First-principles data

crystal	space group	system	theory	computed band gap [eV]	measured
POF	Pna2$_{1}$, orthorhombic	-	evGW0@PBEsol	6.48	-
TaZr3	Pmm2	-	rVV10	0.00	-
SnGeC	P3m1, trigonal	-	HISS+SOC	0.00	-
Ag$_{2}$Bi$_{2}$S$_{3}$Se	C2, monoclinic	constrained to the Ag$_{2}$Tl$_{2}$S$_{3}$Se lattice	GW (G0W0@HSE06)	1.08	-
SnGePAs	R3m, rhombohedral	constrained to the ZnGePAs lattice	r2SCAN	0.00	-
HgIn$_{4}$Sb$_{4}$S	R3m, rhombohedral	-	PBE0	0.74	-
Rb2CdF2I2	I4/mmm	-	HSE06	3.69	-
CuAgB2S4	I-4	-	HSE06	3.01	-
Zr$_{4}$Se$_{3}$S$_{5}$	Cm, monoclinic	constrained to the Nb$_{4}$Se$_{3}$S$_{5}$ lattice	HSE06+D3(BJ)	0.00	-
TaNbC	Fmmm, orthorhombic	-	HSE06	0.00	-
MgInCl3	Pm-3m	-	MGGAC	3.79	-
BaScCuTe3	P21/m	-	HSE06	0.87	-
CrIr	P4/mmm, tetragonal	-	PBEsol	0.00	-
HfNb$_{2}$	P$\bar{6}$2m, hexagonal	-	WC	0.00	-
SrHfSe3	P-1	on the lattice of BaHfSe3	HSE06	1.27	-
Y$_{3}$AgAl$_{5}$	P$\bar{6}$2m, hexagonal	-	HSE06	0.00	-
BeCd$_{2}$Te$_{3}$	P3m1, trigonal	biaxial ε$_{∥}$ = +1.2%, (0001) plane	GW (G0W0@r²SCAN)	2.11	-
Ti$_{6}$Mn$_{3}$Al$_{2}$Tl	Cmmm, orthorhombic	-	PBEsol	0.00	-
Cu$_{2}$HgSiS$_{2}$Se$_{2}$	Fmm2, orthorhombic	-	LDA	0.29	-
Mo$_{4}$B$_{2}$SnGe	P$\bar{6}$m2, hexagonal	-	HSEsol	0.00	-
MgCdSc8Zr2	I4/mmm	+1.6% biaxial strain in the (110) plane	HSE06	0.00	-
CaMgSF2	P4mm	on the lattice of SrMgSF2	HSE06	4.37	-
ScAlN2	I41/amd	-	r²SCAN+rVV10	1.33	-
Fr$_{2}$CuAgS$_{3}$O	Cm, monoclinic	-	HISS	2.29	-
Ti$_{3}$Au	P4/mmm, tetragonal	-	BEEF-vdW	0.00	Ti3Au (A15, Pm-3n): band gap = 0 eV (a metal, no gap)
Tl$_{2}$H$_{2}$I$_{3}$Br	Fmm2, orthorhombic	biaxial ε$_{∥}$ = +0.5%, (001) plane	HSE06	2.96	-
LaSnSbO6	P312	-	revTPSS	3.49	-
Pd3Si2	R-3m	-2.4% biaxial strain in the (0001) plane	BLYP	0.00	-
ZrSe	P6$_{3}$/mmc, hexagonal	-	OFR2	0.00	-
AgCd$_{2}$InS$_{4}$	I$\bar{4}$2m, tetragonal	pressure: 3 GPa	PBE0	2.50	-
wurtzite GaN	-	-	vdW-DF-C09	1.89	band gap = 3.5 eV (hexagonal, 0 K)
Cd$_{2}$GaAl$_{2}$	P2/m, monoclinic	-	mBEEF	0.00	-